Calculated properties

| formula | case | theory | remark | mean length of the stretching bonds [Å] |
|---|---|---|---|---|
| (101) surface of α-cristobalite SiO$_{2}$ with 4.9 NH$_{2}$ groups per nm² | band of the antisymmetric N-H stretch of NH2 bonded to Si (4 modes per cell) at the reacting site after the step N-H* + HfCl4 → N-HfCl3* + HCl, lateral cell size 1.6 nm² | HSE06-D3(BJ) | one of several forms of this termination; the product may have lower forms | 1.011 |
| otherwise hydrogen-covered silicon (110) face | band of the Si-H stretch of SiH bonded to three Si (2 modes per cell) at the reacting site before the step Cl* + H* → HCl(g) (at two bonded surface atoms (Si-Cl and Ge-H)), lateral cell size 1.3 nm² | rev-vdW-DF2 | - | 1.503 |